Simulation summary

Q: What does r2SCAN+U give for CaFeF₅ [#14]?
A: The mean phonon frequency (Ca) is 224 cm-1, the mean phonon frequency (Fe) is 287 cm-1 and the mean phonon frequency (F) is 276 cm-1.

Task: estimate the HSE06 + SOC result for p-type carriers in lithium metaantimonate (LiSbO₃) [#52].
Answer: Seebeck coefficient at 300 K (doping 1e+18 per cm³) 642 μV/K, Seebeck coefficient at 300 K (doping 1e+19 per cm³) 444 μV/K, Seebeck coefficient at 300 K (doping 1e+20 per cm³) 250 μV/K and Seebeck coefficient at 300 K (doping 1e+21 per cm³) 87 μV/K

Task: estimate the DFT (r2SCAN) result for AgPdRhO₄ [#74] (temperature: 300 K).
Answer: lattice thermal conductivity (a) 7.0 W/(m K), lattice thermal conductivity (b) 6.0 W/(m K) and lattice thermal conductivity (c) 6.6 W/(m K)

Q: What does PBEsol + SOC give for Pt5AgSi [P4/mmm]?
A: The highest phonon energy is 48 meV.

Q: What does DFT (r2SCAN) give for ordered Hf₀.₅Zr₀.₅O₂ [#109] (temperature: 600 K)?
A: The frequency below which heat is carried (50%) is 74 cm-1 and the frequency below which heat is carried (90%) is 253 cm-1.

Task: estimate the r2SCAN+rVV10 result for Sr2MgAs2 [Cmc21] (at 600 K).
Answer: lattice thermal conductivity (a) 1.8 W/(m K), lattice thermal conductivity (b) 1.1 W/(m K) and lattice thermal conductivity (c) 1.4 W/(m K)

Task: estimate the r2SCAN + SOC result for holes in BiIn3S4 [Cc] (remark: The undoped crystal's own electrons and holes change the coefficient by 10 μV/K or more up to 10¹⁸ per cm³ at 600 K and up to 10¹⁹ at 900 K, and the second set's often at heavier doping and lower temperature too. Those values, of which some even have their sign reversed, hang on the gap, and on giving electrons and holes the same relaxation time. r2SCAN usually makes a gap too narrow. HSE06 gives these bands a gap of 1.05 eV).
Answer: Seebeck coefficient at 900 K (doping 1e+18 per cm³) -275 μV/K, Seebeck coefficient at 900 K (doping 1e+19 per cm³) 437 μV/K, Seebeck coefficient at 900 K (doping 1e+20 per cm³) 319 μV/K and Seebeck coefficient at 900 K (doping 1e+21 per cm³) 125 μV/K

Task: estimate the r2SCAN + SOC result for n-type carriers in BaSrCaSeO₆ [#216].
Answer: highest power factor over relaxation time (with a coefficient of at least 100 microvolt per K, 300 K) 2.9 ×10¹⁰ W/(m K² s) and highest power factor over relaxation time (with a coefficient of at least 100 microvolt per K, 600 K) 19 ×10¹⁰ W/(m K² s)